Simulation summary

With rev-vdW-DF2, we obtain for subsurface interstitial O under the Al(111) surface (2.0 O atoms/nm², most stable site up to 2.15 Å deep) a height of O above the clean surface's top atoms of -1.66 Å, a distance from O to the nearest Al of 1.90 Å and a Bader charge of O of -1.84 e.
Calculations on Ru(0001) with subsurface interstitial O (O coverage 5.2 atoms/nm² (3 per cell), most weakly bound atom at its most stable site 2.15–4.3 Å below the surface, the rest staying adsorbed) with rev-vdW-DF2 yield a height of O above the clean surface's top atoms of -3.50 Å, a distance from O to the nearest Ru of 1.89 Å, a distance from O to the nearest other O of the layer of 4.92 Å and a Bader charge of O of -0.92 e.
Calculations on the saddle-point configuration for an inward O hop at the Pd(100) surface (oxygen coverage 1.6 nm⁻², connecting the most favorable sites at most 2.15 Å and 2.15–4.3 Å beneath the surface) with rev-vdW-DF2 yield a height of O above the clean surface's top atoms of -2.36 Å, a distance from O to the nearest Pd of 1.94 Å and a Bader charge of O of -0.72 e.
With rev-vdW-DF2, we obtain for the oxygen atom adsorbed on the Si termination of NbSi2(10-12) (O adlayer at 4.9 at./nm² (5 at./cell), energetically preferred site of the most weakly held atom, rest of the layer still on the surface) a height of O above the clean surface's top atoms of 0.81 Å, a distance from O to the nearest Si of 1.67 Å, a distance from O to the nearest other O of the layer of 2.64 Å and a Bader charge of O of -1.58 e.
Calculations on Si-terminated tetragonal WSi2(112) with one W atom 3.1 Å below the surface replaced by O (O moves off-site on relaxation) with rev-vdW-DF2 yield a height of O above the clean surface's top atoms of -2.44 Å, a displacement of O from the lattice site of 1.28 Å, a distance from O to the nearest Si of 1.79 Å, a Bader charge of O of -1.70 e and a largest displacement of a host atom of 0.51 Å.
Calculations on one O atom in Ti(0001) (substitutional site, top surface layer) (O moves off-site on relaxation) with rev-vdW-DF2 (remark: magnetic, but relaxed without spin; metastable, as the impurity lies lower away from the site) yield a height of O above the clean surface's top atoms of -0.95 Å, a displacement of O from the lattice site of 1.91 Å, a distance from O to the nearest Ti of 2.02 Å, a Bader charge of O of -1.37 e and a largest displacement of a host atom of 0.19 Å.
Calculations on a single O-for-Co substitution 0.7 Å under the terminating Si plane of CoSi2(111) (O moves off-site on relaxation) with rev-vdW-DF2 yield a height of O above the clean surface's top atoms of 0.88 Å, a displacement of O from the lattice site of 1.70 Å, a distance from O to the nearest Si of 1.71 Å, a Bader charge of O of -1.56 e and a largest displacement of a host atom of 0.60 Å.
With rev-vdW-DF2, we obtain for subsurface oxygen occupying an interstitial position in Si-terminated C54-type TiSi2(111) (axes a < b < c, 1.5 O atoms/nm², most stable site up to 2.15 Å deep) (remark: the clean surface is partly reconstructed) a height of O above the clean surface's top atoms of -1.72 Å, a distance from O to the nearest Si of 1.77 Å, a distance from O to the nearest Ti of 1.98 Å and a Bader charge of O of -1.59 e.
Calculations on O at a subsurface interstitial site of the Al/Ir-terminated IrAl(110) surface (O coverage 5.9 atoms/nm² (3 per cell), most weakly bound atom at its most stable site 2.15–4.3 Å below the surface, the rest staying adsorbed) with rev-vdW-DF2 (remark: a whole plane shifted sideways, so it may depend on the slab's size) yield a height of O above the clean surface's top atoms of -3.52 Å, a distance from O to the nearest Al of 1.85 Å, a distance from O to the nearest Ir of 2.05 Å, a distance from O to the nearest other O of the layer of 4.90 Å and a Bader charge of O of -1.41 e.
Calculations on a single O-for-Ir substitution 3.5 Å under the terminating Si plane of IrSi(011) (oxygen atom shifts off its nominal site on relaxing, crystal axes b < a < c) with rev-vdW-DF2 yield a height of O above the clean surface's top atoms of -3.82 Å, a displacement of O from the lattice site of 1.16 Å, a distance from O to the nearest Si of 1.77 Å, a distance from O to the nearest Ir of 2.16 Å, a Bader charge of O of -1.49 e and a largest displacement of a host atom of 0.24 Å.
Calculations on O in place of one Al atom 5.8 Å below the Al-terminated RuAl(100) surface (O relaxes off the site) with rev-vdW-DF2 yield a height of O above the clean surface's top atoms of -5.79 Å, a displacement of O from the lattice site of 1.39 Å, a distance from O to the nearest Al of 1.84 Å, a distance from O to the nearest Ru of 2.10 Å, a Bader charge of O of -1.16 e and a largest displacement of a host atom of 0.24 Å.
With rev-vdW-DF2, we obtain for the saddle-point configuration for an inward O hop at the Nb(110) surface (O coverage 1.6 atoms/nm², between the most stable surface site and the most stable subsurface site up to 2.15 Å deep) a height of O above the clean surface's top atoms of -0.41 Å, a distance from O to the nearest Nb of 2.01 Å and a Bader charge of O of -1.28 e.